Relaxed structures from a DFT study of the asymmetric 54° grain boundary (-10 -3 -1)/(9 4 -3) in θ-CuAl2

They can include metastable forms and reference structures, such as a clean host or a free molecule. Learned potentials proposed many of the starting structures, and made any amorphous part.

A form of the boundary (208 Al and 104 Cu atoms), relaxed in r2SCAN:
312
Lattice="9.7878 0 -0.0068 1.8399 15.4902 -0.006 -1.4959 0.0785 29.738" pbc="T T T"
Al 7.369 4.389 0.006
Al 4.238 11.093 -0.007
Al 4.333 3.617 0.143
Cu 1.233 6.581 0.087
Al 8.52 7.245 0.308
Cu 1.873 4.252 0.362
Al 5.505 6.45 0.446
Cu 2.475 1.955 0.674
Al 10.463 15.261 0.663
Al 9.79 2.55 0.834
Al 7.356 14.529 0.833
Al 6.697 1.829 1.015
Cu 4.885 15.15 1.015
Al 1.867 10.697 1.24
Al 8.582 9.893 1.447
Cu 5.488 12.852 1.363
Al 3.013 13.506 1.532
Al 9.742 5.192 1.738
Al 3.142 6.029 1.674
Cu 6.11 10.541 1.661
Al 9.71 12.721 1.723
Cu 6.778 8.214 1.879
Al 4.259 8.892 2.002
Cu 7.352 5.887 2.12
Al 1.101 8.066 2.184
Al 4.37 1.383 2.325
Cu 7.967 3.544 2.339
Al 1.264 0.652 2.543
Al 5.494 4.228 2.486
Cu 8.593 1.272 2.699
Al 2.479 3.451 2.721
Al 7.38 12.271 3.042
Al 4.289 11.514 3.124
Cu 11 14.482 3.082
Al 8.526 15.08 3.193
Cu 1.799 12.172 3.347
Al 5.475 14.368 3.408
Cu 2.385 9.846 3.531
Al 5.554 6.99 3.611
Cu 3.053 7.522 3.698
Al 8.522 7.476 3.702
Al 9.702 10.502 3.794
Al 1.245 5.745 3.938
Al 9.894 3.073 4.03
Cu 3.788 5.267 4.039
Al 6.727 9.716 3.965
Al 6.824 2.197 4.182
Cu 4.394 2.929 4.308
Al 7.654 4.817 4.405
Cu 4.917 0.645 4.739
Al 3.134 13.946 4.681
Al 2.478 1.243 4.852
Al 1.069 8.317 4.947
Al 9.78 13.204 4.872
Al 9.295 0.636 5.095
Al 4.193 9.241 5.138
Cu 7.355 13.783 5.056
Cu 3.14 11.452 5.33
Cu 8.004 11.308 5.447
Al 2.662 3.843 5.686
Al 5.528 12.143 5.653
Cu 6.246 8.19 5.879
Al 5.452 5.717 5.958
Al 9.709 4.761 6.105
Al 2.719 6.52 6.078
Cu 7.939 6.456 6.159
Al 8.625 8.895 6.184
Al 6.671 0.218 6.398
Cu 8.136 2.67 6.35
Al 5.49 2.832 6.521
Cu 0.874 2.434 6.588
Al 5.654 14.775 6.654
Cu 3.256 15.499 6.709
Al 1.261 11.881 6.884
Cu 3.636 13.16 7.071
Al 10.79 14.498 7.193
Al 7.793 12.868 7.306
Al 6.604 10.259 7.429
Al 4.364 8.084 7.558
Al 1.158 9.051 7.622
Al 3.8 10.756 7.605
Cu 1.719 4.756 7.726
Al 7.214 4.594 7.84
Cu 9.074 10.713 7.842
Al 9.628 6.604 8.069
Cu 4.866 1.023 8.154
Al 4.12 5.245 8.215
Al 6.819 7.282 8.236
Al 2.89 2.641 8.425
Cu 2.292 7.001 8.503
Al 7.3 1.688 8.647
Al 0.516 1.002 8.66
Al 9.561 3.611 8.753
Cu 9.727 12.897 8.847
Al 5.439 12.657 8.876
Cu 5.341 3.244 9.052
Cu 2.974 9.182 9.342
Al 2.399 13.394 9.271
Al 7.891 14.67 9.264
Al 4.772 15.384 9.283
Al 8.511 8.973 9.55
Cu 10.332 15.101 9.646
Al 5.439 9.692 9.799
Al 1.092 10.873 9.768
Cu 5.975 5.466 9.886
Al 7.785 11.668 9.907
Al 1.75 5.175 10.199
Cu 3.584 11.358 10.158
Al 4.135 7.154 10.325
Al 8.436 5.93 10.366
Cu 9.003 1.803 10.517
Al 1.046 7.943 10.494
Al 4.825 1.453 10.728
Cu 6.615 7.652 10.732
Al 1.76 2.281 10.9
Al 7.15 3.459 10.857
Cu 4.21 13.552 10.964
Al 4.106 4.193 11.07
Cu 9.64 3.931 11.339
Al 9.742 13.252 11.331
Al 2.329 15.242 11.426
Al 6.629 14.023 11.512
Cu 7.217 9.822 11.592
Al 7.174 0.488 11.662
Cu 2.924 0.221 11.872
Al 2.999 9.513 11.866
Al 5.365 11.522 11.973
Al 9.68 10.282 12.077
Cu 0.457 6.098 12.158
Al 2.318 12.254 12.182
Al 6.016 5.794 12.415
Cu 7.822 11.984 12.449
Al 8.4 7.786 12.546
Cu 3.525 2.369 12.742
Al 2.927 6.55 12.657
Al 5.343 8.536 12.771
Al 9.082 2.098 13.027
Cu 1.086 8.254 13.022
Al 1.661 4.06 13.131
Al 5.987 2.837 13.213
Al 8.351 4.828 13.34
Cu 8.436 14.143 13.317
Al 4.205 13.864 13.53
Cu 4.132 4.526 13.608
Al 4.724 0.339 13.693
Al 1.111 14.615 13.765
Al 1.639 1.1 13.888
Cu 1.711 10.417 13.869
Al 7.26 10.131 14.126
Cu 7.193 0.813 14.186
Al 4.178 10.891 14.323
Al 9.641 12.11 14.254
Cu 4.748 6.698 14.436
Al 6.538 12.879 14.463
Al 0.508 6.412 14.698
Cu 2.326 12.582 14.714
Al 2.892 8.387 14.837
Al 7.219 7.173 14.9
Cu 7.785 2.978 15.023
Al 9.603 9.148 15.039
Al 3.573 2.68 15.274
Cu 5.363 8.861 15.301
Al 5.933 4.669 15.414
Al 0.471 3.45 15.483
Al 2.851 5.428 15.611
Cu 2.918 14.747 15.551
Al 8.472 14.459 15.849
Cu 8.4 5.142 15.868
Al 9.001 0.945 15.972
Al 5.387 15.221 16.044
Cu 5.98 11.034 16.129
Al 5.906 1.695 16.207
Cu 1.675 1.417 16.42
Al 1.76 10.732 16.397
Al 4.124 12.723 16.524
Al 8.45 11.5 16.606
Cu 9.025 7.306 16.715
Al 1.029 13.461 16.71
Al 4.768 7.024 16.966
Cu 6.586 13.19 16.995
Al 7.184 9.01 17.08
Al 1.711 7.774 17.191
Cu 2.29 3.575 17.288
Al 4.095 9.765 17.322
Al 7.793 3.306 17.555
Cu 9.654 9.461 17.579
Al 0.432 5.277 17.66
Al 4.747 4.037 17.764
Al 7.112 6.047 17.871
Cu 7.187 15.339 17.865
Cu 2.894 5.738 18.145
Al 2.938 15.071 18.075
Al 3.482 1.536 18.225
Al 7.782 0.318 18.311
Al 0.369 2.307 18.406
Cu 0.471 11.629 18.398
Al 6.005 11.367 18.667
Cu 5.902 2.007 18.773
Al 8.351 13.278 18.837
Al 2.961 12.101 18.88
Cu 3.497 7.908 19.005
Al 5.286 14.107 19.009
Al 9.066 7.617 19.243
Cu 1.108 13.757 19.22
Al 5.976 8.406 19.412
Al 1.675 9.63 19.371
Al 8.361 10.385 19.538
Cu 6.528 4.201 19.579
Al 2.326 3.891 19.83
Al 4.672 5.868 19.938
Cu 4.137 10.093 19.851
Al 9.019 4.686 19.969
Cu -0.221 0.459 20.091
Al 1.601 6.587 20.187
Cu 7.138 6.377 20.395
Al 5.339 0.176 20.454
Al 2.22 0.889 20.473
Al 7.712 2.165 20.466
Cu 4.77 12.316 20.685
Cu 0.384 2.662 20.89
Al 4.672 2.902 20.861
Al 0.551 11.949 20.984
Al 2.811 13.872 21.09
Al 9.595 14.557 21.077
Cu 7.82 8.559 21.234
Al 7.221 12.919 21.312
Al 3.292 8.278 21.501
Al 5.991 10.315 21.522
Cu 5.246 14.537 21.583
Al 0.483 8.955 21.668
Cu 1.038 4.846 21.895
Al 2.897 10.965 21.897
Cu 8.392 10.803 22.011
Al 6.311 4.804 22.132
Al 8.953 6.508 22.115
Al 5.747 7.476 22.179
Al 3.508 5.301 22.308
Al 2.318 2.691 22.431
Al -0.678 1.061 22.544
Cu 6.475 2.4 22.666
Al 8.85 3.678 22.853
Cu 6.856 0.061 23.028
Al 4.457 0.784 23.083
Cu 9.237 13.126 23.149
Al 4.621 12.728 23.216
Al 3.44 15.342 23.339
Cu 1.976 12.889 23.387
Al 1.487 6.665 23.553
Cu 2.173 9.104 23.578
Al 0.402 10.798 23.632
Al 7.392 9.04 23.659
Al 4.659 9.842 23.779
Cu 3.865 7.37 23.858
Al 4.584 3.416 24.084
Al 7.449 11.717 24.051
Cu 2.108 4.252 24.29
Cu 6.972 4.107 24.407
Al 5.919 6.318 24.599
Al 0.817 14.923 24.642
Cu 2.756 1.776 24.681
Al 9.042 7.243 24.79
Al 0.332 2.355 24.865
Al 7.634 14.317 24.885
Cu 5.195 14.914 24.998
Al 6.978 1.614 25.056
Al 2.458 10.742 25.332
Cu 5.717 12.63 25.429
Al 3.287 13.362 25.555
Cu 6.323 10.292 25.698
Al 0.218 12.487 25.707
Al 3.384 5.844 25.772
Al 8.866 9.815 25.799
Al 0.409 5.058 25.943
Cu 7.058 8.038 26.039
Al 1.589 8.083 26.035
Al 4.558 8.569 26.126
Cu 7.726 5.713 26.206
Al 4.636 1.192 26.329
Cu 8.313 3.388 26.39
Al 1.585 0.48 26.544
Al 5.822 4.046 26.613
Cu -0.888 1.078 26.655
Al 2.731 3.289 26.695
Al 7.633 12.109 27.016
Cu 1.518 14.288 27.038
Al 8.848 14.908 27.194
Al 4.617 11.331 27.251
Cu 2.144 12.015 27.398
Al 5.742 14.176 27.412
Al 9.01 7.493 27.553
Cu 2.76 9.673 27.617
Al 5.852 6.667 27.735
Cu 3.333 7.346 27.858
Al 0.402 2.838 28.014
Al 0.369 10.368 27.999
Cu 4.002 5.019 28.076
Al 6.97 9.531 28.063
Al 7.098 2.053 28.205
Al 1.529 5.667 28.29
Cu 4.624 2.708 28.374
Al 8.244 4.863 28.497
Cu 5.227 0.409 28.722
Al 3.414 13.73 28.722
Al 2.755 1.031 28.904
Al 0.322 13.01 28.903
Al -0.352 0.299 29.074
Cu 7.636 13.605 29.063
Al 4.606 9.11 29.291
Al 1.591 8.315 29.429
Cu 8.238 11.308 29.375
Cu 8.878 8.978 29.65
Al 5.779 11.943 29.594

A form of the boundary (208 Al and 104 Cu atoms), relaxed in r2SCAN:
312
Lattice="9.7878 0 -0.0053 1.8399 15.4902 0.0159 -1.4971 0.0377 29.7377" pbc="T T T"
Al 7.373 4.43 0.007
Al 4.333 3.617 0.143
Cu 1.233 6.581 0.087
Al 8.521 7.245 0.308
Cu 1.873 4.252 0.362
Al 5.505 6.45 0.446
Cu 2.475 1.955 0.673
Al 10.463 15.261 0.663
Al 9.79 2.55 0.834
Al 7.356 14.529 0.833
Al 6.697 1.829 1.015
Cu 4.885 15.151 1.015
Al 1.867 10.697 1.239
Al 8.582 9.893 1.447
Cu 5.488 12.852 1.363
Al 3.013 13.507 1.532
Al 9.742 5.192 1.738
Al 3.142 6.029 1.674
Cu 6.109 10.541 1.661
Al 9.71 12.721 1.723
Cu 6.778 8.214 1.878
Al 4.259 8.893 2.002
Cu 7.352 5.887 2.12
Al 1.102 8.066 2.184
Al 4.37 1.383 2.325
Cu 7.967 3.544 2.339
Al 1.264 0.652 2.543
Al 5.494 4.229 2.485
Cu 8.593 1.272 2.699
Al 2.479 3.451 2.721
Al 7.38 12.271 3.042
Al 4.289 11.514 3.124
Cu 11 14.482 3.083
Al 8.526 15.08 3.194
Cu 1.799 12.172 3.347
Al 5.475 14.368 3.408
Cu 2.385 9.846 3.531
Al 5.554 6.991 3.611
Cu 3.053 7.522 3.698
Al 8.522 7.478 3.702
Al 9.702 10.502 3.794
Al 1.245 5.745 3.939
Al 9.894 3.073 4.029
Cu 3.788 5.267 4.039
Al 6.727 9.717 3.965
Al 6.825 2.197 4.183
Cu 4.395 2.929 4.308
Al 7.656 4.819 4.403
Cu 4.917 0.645 4.739
Al 3.134 13.946 4.681
Al 2.478 1.243 4.852
Al 1.069 8.317 4.948
Al 9.78 13.204 4.872
Al 9.295 0.636 5.094
Al 4.193 9.242 5.138
Cu 7.355 13.784 5.056
Cu 3.139 11.452 5.33
Cu 8.004 11.308 5.447
Al 2.664 3.843 5.688
Al 5.528 12.143 5.653
Cu 6.247 8.191 5.878
Al 5.455 5.715 5.956
Al 9.71 4.761 6.106
Al 2.721 6.521 6.078
Cu 7.94 6.456 6.159
Al 8.625 8.895 6.186
Al 6.671 0.218 6.399
Cu 8.137 2.67 6.352
Al 5.491 2.832 6.522
Cu 0.876 2.434 6.588
Cu 1.416 0.009 6.693
Al 5.654 14.776 6.655
Al 1.262 11.882 6.884
Cu 3.636 13.16 7.071
Al 10.79 14.499 7.193
Al 7.794 12.869 7.306
Al 6.604 10.259 7.428
Al 4.366 8.084 7.558
Al 1.159 9.052 7.622
Al 3.801 10.756 7.605
Cu 1.721 4.757 7.726
Al 7.215 4.595 7.84
Cu 9.075 10.714 7.842
Al 9.63 6.605 8.069
Cu 4.866 1.023 8.155
Al 4.122 5.246 8.214
Al 6.821 7.283 8.236
Al 2.891 2.642 8.425
Cu 2.294 7.002 8.503
Al 7.301 1.688 8.647
Al 0.518 1.003 8.66
Al 9.562 3.612 8.753
Cu 9.728 12.898 8.847
Al 5.44 12.658 8.876
Cu 5.343 3.245 9.052
Cu 2.975 9.183 9.342
Al 2.4 13.395 9.271
Al 7.892 14.671 9.264
Al 4.773 15.385 9.283
Al 8.513 8.974 9.551
Cu 10.334 15.101 9.646
Al 5.441 9.692 9.799
Al 1.094 10.874 9.768
Cu 5.976 5.467 9.886
Al 7.785 11.669 9.907
Al 1.752 5.175 10.199
Cu 3.585 11.359 10.157
Al 4.137 7.154 10.325
Al 8.437 5.931 10.366
Cu 9.004 1.804 10.517
Al 1.048 7.943 10.494
Al 4.827 1.454 10.729
Cu 6.616 7.652 10.732
Al 1.762 2.282 10.9
Al 7.152 3.46 10.857
Cu 4.211 13.553 10.964
Al 4.108 4.194 11.071
Cu 9.642 3.932 11.339
Al 9.744 13.253 11.331
Al 2.331 15.243 11.426
Al 6.63 14.024 11.512
Cu 7.219 9.823 11.592
Al 7.175 0.489 11.662
Cu 2.926 0.221 11.872
Al 3.001 9.514 11.866
Al 5.366 11.523 11.973
Al 9.681 10.283 12.077
Cu 0.459 6.099 12.158
Al 2.32 12.254 12.181
Al 6.018 5.795 12.415
Cu 7.823 11.985 12.449
Al 8.401 7.786 12.546
Cu 3.526 2.37 12.742
Al 2.929 6.55 12.656
Al 5.345 8.536 12.771
Al 9.083 2.099 13.027
Cu 1.088 8.254 13.022
Al 1.662 4.061 13.13
Al 5.989 2.837 13.213
Al 8.353 4.828 13.34
Cu 8.438 14.143 13.316
Al 4.206 13.865 13.53
Cu 4.133 4.526 13.608
Al 4.726 0.34 13.692
Al 1.112 14.615 13.764
Al 1.641 1.101 13.888
Cu 1.713 10.418 13.869
Al 7.262 10.132 14.125
Cu 7.195 0.813 14.186
Al 4.18 10.891 14.323
Al 9.642 12.111 14.254
Cu 4.75 6.699 14.436
Al 6.54 12.88 14.463
Al 0.51 6.412 14.698
Cu 2.328 12.582 14.714
Al 2.893 8.387 14.836
Al 7.221 7.173 14.9
Cu 7.787 2.978 15.023
Al 9.605 9.148 15.039
Al 3.575 2.68 15.274
Cu 5.364 8.862 15.301
Al 5.935 4.67 15.414
Al 0.472 3.45 15.483
Al 2.853 5.429 15.611
Cu 2.919 14.747 15.551
Al 8.474 14.459 15.849
Cu 8.402 5.142 15.868
Al 9.002 0.945 15.973
Al 5.389 15.221 16.044
Cu 5.981 11.034 16.129
Al 5.908 1.695 16.207
Cu 1.676 1.417 16.42
Al 1.761 10.732 16.397
Al 4.125 12.723 16.524
Al 8.452 11.5 16.606
Cu 9.026 7.306 16.715
Al 1.031 13.462 16.71
Al 4.77 7.024 16.966
Cu 6.588 13.19 16.995
Al 7.186 9.01 17.08
Al 1.713 7.774 17.191
Cu 2.291 3.576 17.288
Al 4.096 9.766 17.322
Al 7.795 3.306 17.555
Cu 9.656 9.462 17.579
Al 0.434 5.278 17.66
Al 4.748 4.037 17.764
Al 7.114 6.047 17.871
Cu 7.189 15.339 17.865
Cu 2.896 5.738 18.145
Al 2.939 15.071 18.075
Al 3.484 1.536 18.225
Al 7.784 0.317 18.311
Al 0.371 2.308 18.406
Cu 0.473 11.629 18.398
Al 6.007 11.367 18.666
Cu 5.903 2.007 18.773
Al 8.353 13.278 18.837
Al 2.962 12.101 18.88
Cu 3.498 7.908 19.005
Al 5.288 14.106 19.008
Al 9.067 7.617 19.243
Cu 1.11 13.757 19.22
Al 5.978 8.406 19.412
Al 1.677 9.63 19.371
Al 8.363 10.385 19.538
Cu 6.529 4.201 19.579
Al 2.329 3.892 19.83
Al 4.674 5.868 19.938
Cu 4.139 10.093 19.851
Al 9.021 4.687 19.969
Cu -0.219 0.459 20.091
Al 1.602 6.587 20.186
Cu 7.139 6.378 20.395
Al 5.341 0.175 20.454
Al 2.222 0.889 20.473
Al 7.714 2.166 20.466
Cu 4.772 12.316 20.685
Cu 0.386 2.663 20.89
Al 4.674 2.902 20.861
Al 0.553 11.949 20.983
Al 2.814 13.872 21.09
Al 9.597 14.558 21.077
Cu 7.821 8.558 21.234
Al 7.223 12.919 21.312
Al 3.294 8.277 21.501
Al 5.992 10.315 21.523
Cu 5.248 14.537 21.582
Al 0.485 8.955 21.668
Cu 1.04 4.846 21.894
Al 2.9 10.966 21.896
Cu 8.394 10.803 22.011
Al 6.314 4.804 22.132
Al 8.955 6.508 22.114
Al 5.748 7.476 22.179
Al 3.51 5.301 22.308
Al 2.321 2.692 22.431
Al -0.676 1.062 22.544
Cu 6.478 2.401 22.666
Al 8.852 3.678 22.853
Cu 6.859 0.062 23.028
Al 4.46 0.785 23.082
Cu 9.239 13.126 23.149
Al 4.624 12.729 23.215
Al 3.444 15.342 23.338
Cu 1.977 12.89 23.385
Al 1.489 6.665 23.551
Cu 2.175 9.104 23.578
Al 0.404 10.8 23.631
Al 7.393 9.039 23.659
Al 4.66 9.845 23.781
Cu 3.868 7.37 23.858
Al 7.45 11.717 24.049
Al 4.587 3.417 24.084
Cu 2.111 4.252 24.29
Cu 6.975 4.108 24.407
Al 5.921 6.319 24.599
Al 0.82 14.924 24.642
Cu 2.759 1.777 24.681
Al 9.045 7.243 24.789
Al 0.335 2.357 24.865
Al 7.636 14.317 24.885
Cu 5.198 14.915 24.997
Al 6.981 1.615 25.056
Al 2.458 10.742 25.333
Cu 5.72 12.631 25.429
Al 3.29 13.363 25.554
Cu 6.326 10.293 25.698
Al 0.22 12.487 25.708
Al 3.387 5.844 25.772
Al 8.869 9.816 25.798
Al 0.412 5.059 25.943
Cu 7.061 8.039 26.038
Al 1.593 8.082 26.035
Al 4.561 8.569 26.126
Cu 7.729 5.714 26.206
Al 4.64 1.192 26.329
Cu 8.316 3.389 26.39
Al 1.588 0.48 26.543
Al 5.825 4.046 26.613
Cu -0.885 1.079 26.654
Al 2.734 3.289 26.695
Al 7.636 12.109 27.016
Cu 1.521 14.289 27.038
Al 8.851 14.909 27.194
Al 4.62 11.332 27.251
Cu 2.147 12.016 27.398
Al 5.745 14.177 27.411
Al 9.013 7.494 27.553
Cu 2.763 9.673 27.617
Al 5.856 6.668 27.735
Cu 3.337 7.346 27.859
Al 0.405 2.839 28.013
Al 0.372 10.369 27.999
Cu 4.005 5.019 28.076
Al 6.973 9.532 28.063
Al 7.102 2.054 28.205
Al 1.532 5.667 28.29
Cu 4.627 2.708 28.374
Al 8.247 4.863 28.497
Cu 5.23 0.41 28.722
Al 3.418 13.731 28.722
Al 2.759 1.032 28.904
Al 0.325 13.01 28.903
Al -0.349 0.3 29.074
Cu 7.64 13.606 29.064
Al 4.609 9.111 29.291
Al 1.594 8.315 29.429
Cu 8.241 11.309 29.375
Cu 8.882 8.979 29.65
Al 5.782 11.944 29.594
Al 2.741 11.13 29.73
